| compound | space group | system | method | remark | result |
|---|---|---|---|---|---|
| Ru(0001) with 1.0×10¹⁴ cm⁻² Cl adsorbed on the terrace | - | etch step *RuO2 + *Cl → RuO2Cl(g) (the Ru is an adatom, and takes Cl from the terrace), A = 1.01 nm² per surface cell | RPBE//r2SCAN+rVV10 | not checked against measurements; a structure isn't fully relaxed; the open-shell product is less sure | E_a,overall (largest rise from any state to a later one, incl. desorption) 3.46 eV |
| a-SiCN:H (21 at.% H, Si46N32C26H28) | - | one CH4 molecule | r2SCAN+rVV10 | not checked against measurements; the glass is a bond-switching model; for the intact gas, which may also react with the glass; in some cells counted from a lower form of the glass | median of E_TS − E_min for diffusion over 5 cells (TS: highest point of the easiest path through the glass, min: lowest-energy site) 2.85 eV; ZPE-corrected diffusion barrier (highest point on the lowest-barrier path through the glass, relative to the most stable site, median of 5 cells) 2.94 eV |
| Cr on Mo's site beside a vacancy of Te in free-standing monolayer 2H-MoTe2 | - | - | rev-vdW-DF2 | - | charge state with the lowest formation energy at midgap E_F 0.00 e |
| reaction Ir(C2H4)2(acac)(g) + 1/6 Zn(C2H5)2(g) → Ir(s) + 1/6 Zn(g) + 2 C2H4(g) + 11/6 C2H2(g) + 2 CO(g) + 5/2 H2(g) | - | acac: acetylacetonate | ωB97M(2) with measured sublimation enthalpies | the same calculation in ωB97M-V missed its lab check | ΔH(298 K) of reaction 6.61 eV |
| zinc-blende gallium monoarsenide | F-43m | As vacancy, charge state +3, free-carrier scattering neglected, defect concentration 1 × 10²⁰ cm⁻³ | r2SCAN + T-matrix and Boltzmann transport | this method missed its lab check on dopants that give free carriers; the defect's scattering is probably a little low; a lower structure may have been missed; this charge state may not be the stable one | reduction in lattice thermal conductivity at room temperature 63 %; extra thermal resistivity at room temperature 40 m K/kW |
| titanium monosilicide(210) surface | Pnma | outer planes as cut: Si2/Si2/Ti2/Ti2 at depths of 0.0/1.6/1.8/2.3 Å, axes: 6.5 × 3.6 × 5.0 Å | RPBE//rev-vdW-DF2 | not checked against measurements | surface formation energy (at mid-range chemical potentials) 1.9 J/m2 |
| amorphous InGaZnO4 | - | O atom (neighbours Zn at 1.95 Å (which has 3 O), Zn at 1.98 Å (4 O), In at 2.15 Å (6 O), In at 2.34 Å (6 O); 2.83 Å from the defect) at an O vacancy holding one H (charge 0; as H on metal; the missing O was bonded to 1 In, 1 Ga and 1 Zn; nearest metals In at 1.9 Å, Zn at 2.0 Å, Ga at 2.3 Å, In at 2.8 Å and In at 3.5 Å) | LAK on r2SCAN geometries | not checked against measurements; a learned potential made the glass; it may ionize in a larger cell; this form is never the stable one in HSE06 | A_iso(¹⁷O) -55.9 MHz; ¹⁷O HFC tensor principal value of least magnitude -46.6 MHz; ¹⁷O hyperfine principal value (intermediate in magnitude) -46.8 MHz; largest-magnitude ¹⁷O A-tensor principal component -74.3 MHz |
| zinc-blende Ge0.5Si0.5 | F-43m | Rh-on-Si substitution | r2SCAN with HSE06 band edges | unreliable, as a larger cell changes the relaxation energy greatly | average phonon energy for electron capture in charge state +1 28 meV |
| aluminium | Fm-3m | cleavage fracture on a (111) plane decorated with Pd_Al substitutional defects, 3.63 Pd atoms/nm² (1 per 4 primitive surface cells), charge-neutral supercell, cleaved between atomic layers 2.30 Å apart | r2SCAN+rVV10 on r2SCAN geometries | not checked against measurements | relaxed work of separation W_sep (both surfaces combined) 2.17 J/m2 |
| the gas-phase dissociation Mo(allyl)(CO)2 → Mo(CO)2 + allyl | - | - | B2GP-PLYP-D3(BJ)//ωB97X-D3(BJ) | not checked against measurements; a ground state's spin is unsure | bond dissociation energy (BDE) at 0 K 3.13 eV |
| the gas-phase silylation SiH2I2 + Si2H6 → SiH3SiHI2 + SiH4 | - | - | CCSD(T)//ωB97X-D3(BJ) | not checked against measurements; its basis overbinds saddles with such heavy atoms, so the barrier is probably too low | enthalpy of the singlet transition state relative to the separated reactants at 298 K 248.2 kJ mol⁻¹ |
| silanol-terminated SiO2(101) in the α-cristobalite structure, α_OH = 4.9 OH/nm² (single silanols only) | - | reaction O-ZrCl3* + H2O + H2O → O-ZrCl2(OH)* + HCl + H2O (co-reactant's ligand exchange; following O-H* + ZrCl4 → O-ZrCl3* + HCl; the grafted Zr is bonded to one O and one OH of the surface), lateral cell area of 1.63 nm² | transition-state theory on HSE06-D3(BJ)//r2SCAN+rVV10 | r2SCAN+rVV10 missed its lab check on barriers; the products lie above the transition state | log₁₀ of the first-order rate constant for reaction from the adsorbed state, in s⁻¹, at 100 °C -1.7; log₁₀ of the first-order rate constant for reaction from the adsorbed state, in s⁻¹, at 200 °C 1.7; log₁₀ of the first-order rate constant for reaction from the adsorbed state, in s⁻¹, at 300 °C 3.8; log₁₀ of the first-order rate constant for reaction from the adsorbed state, in s⁻¹, at 400 °C 5.4 |
| single gas-phase pair of neutral H and Ru atoms | - | spin treatment: unrestricted, state: lowest found | scalar-relativistic MP2 | unlike r2SCAN's | twice the total spin projection (2S_z) at 0.05 Å 1; twice the total spin projection (2S_z) at 0.07 Å 1; twice the total spin projection (2S_z) at 0.1 Å 1; twice the total spin projection (2S_z) at 0.125 Å 1; twice the total spin projection (2S_z) at 0.15 Å 1; twice the total spin projection (2S_z) at 0.2 Å 1 |
| hafnium(IV) silicate | I41/amd | B-on-Si substitution, charge +1, spin 1, about C2v symmetry, nucleus: O with 1 B at 1.41 Å and 2 Hf at 2.17 to 2.28 Å, 2.46 Å from the atom with the most spin, mean of 2 alike | r2SCAN on HSE06 geometries | a lower, rearranged state exists; in a test radical the isotropic part was over 25% off the all-electron value | isotropic hyperfine parameter a for ¹⁷O -8.31 MHz; ¹⁷O dipolar hyperfine coupling T (A∥ = a_iso + 2T) 6.05 MHz |
| lone Mo adatom on the Zr-alloyed W(110) surface, with Zr in 25% of top-layer sites | - | - | r2SCAN+rVV10 | not checked against measurements; the added element's arrangement is assumed | hopping diffusion barrier E_hop along the lowest-barrier direction 2.128 eV |
| zinc monoselenide | F-43m | shear displacement of 1/2[1-10] across the (111) slip plane, on the shuffle plane | LDA on r2SCAN geometries | not checked against measurements | unstable stacking-fault energy, also relaxed sideways 751 mJ/m² |
| Sc3OsC4 | Immm | r2SCAN structure, axes a < b < c | HSE06 + Boltzmann transport with a constant mean free path | the same calculation in r2SCAN missed its lab check; the mean Hall coefficient's sign depends on the scattering that is assumed; so anisotropic that a polycrystal's value can lie far from the mean | low-field ordinary Hall constant at 295 K for a field applied along the a direction (positive if hole-like) -3.51 ×10⁻¹⁰ m³/C; weak-field ordinary Hall coefficient at 295 K with the magnetic field along the b axis 5.96 ×10⁻¹⁰ m³/C; ordinary part of the weak-field Hall coefficient at 295 K for H//c (R_H < 0 if electron-like) -3.01 ×10⁻¹⁰ m³/C; ordinary Hall coefficient R_0 in the weak-field limit at 295 K, averaged over directions (negative for electron-like carriers) -0.189 ×10⁻¹⁰ m³/C |
| non-crystalline In–Ga–Zn oxide with [In]:[Ga]:[Zn] = 1:1:4 | - | O atom (bonded to 2 Ga and 2 Zn; 2.94 Å from the defect) at an O vacancy holding one H (charge +1; as H on metal; the missing O was bonded to 1 In, 1 Ga and 2 Zn; nearest metals Ga at 1.9 Å, Zn at 2.0 Å, In at 2.5 Å, Zn at 2.6 Å and Zn at 3.3 Å) | LAK on r2SCAN geometries | such values missed their lab check; a learned potential made the glass | ¹⁷O QCC (C_Q) 2.68 MHz |
| O vacancy in the near-interface region of amorphous Al2O3 on (001)-oriented bixbyite In2O3 | - | 2.4 Å into the bixbyite In2O3 from interface 1, total charge 0, reaction: the O vacancy + H2 → 2 H on its cations | HSE06 + transition-state theory with a kT/h prefactor | one path at one site in one model; not checked against measurements | order of magnitude, log10(k/s⁻¹), of the forward rate with zero-point vibrational energy correction at 125 °C 9.6; order of magnitude, log10(k/s⁻¹), of the forward rate with zero-point vibrational energy correction at 400 °C 11.2 |
| 5-fold site on the ScF3(100) surface | - | top Sc atom (originally bonded to 5 F) carrying 2 py (py = pyridine), A = 1.62 nm² per surface cell | r2SCAN+rVV10 | a state may be metastable | Sc Bader charge 2.25 e; total Bader charge on the ligands 0.19 e; outward displacement Δz of the scandium atom 0.29 Å; shortest scandium–surface bond length 2.01 Å; number of remaining Sc–surface bonds 5 |
| orthorhombic tritantalum pentanitride | - | Co interstitial defect | HSE06 | a lower state may be missing; a further charge may be stable; this method missed its lab check | most positive thermodynamically stable charge state 2 e; lowest charge state that is stable 0.00 e |
| bare C54-TiSi2(001) | - | C atom (bonded to 2 C and F) of intact adsorbed hexafluorobutadiene, coverage 0.64 per nm² | r2SCAN ΔSCF on r2SCAN+rVV10 geometries | its lab check passed, but had no case like this; the thin slab distorts; the surface is metastable, as it has a lower form; at best metastable, as a reacted form is lower | E_B(C 1s) (E_F = 0, calibrated to one experimental line) 287.48 eV |
| reaction MoBr4* + Si* → MoBr3* + SiBr* on the Mo(110) surface | - | - | optB88-vdW//rev-vdW-DF2 | the same calculation in rev-vdW-DF2 missed its lab check; the barrier may be far too high, as the path may not begin at the reactant's lowest pose; only an estimate, as no saddle converged; a reactant or product has no intact minimum | E_act vs. separately adsorbed reactants 1.57 eV |
| nitrogen substituting for oxygen in amorphous indium gallium zinc oxide (In:Ga:Zn = 5:1:6) | - | In–O bond distances of 2.14, 2.20 and 2.21 Å at this oxygen site before the defect is introduced | DD-PBE0 | a learned potential made the glass; not checked against measurements, and a related check on crystals missed; one site in one model | E_CBM - E(1+/1-) 0.53 eV; E(1+/1-) - E_VBM 2.39 eV |